HfNb3C4 in Pm-3m; DFT-r2SCAN; enthalpy of formation: -0.75 eV/atom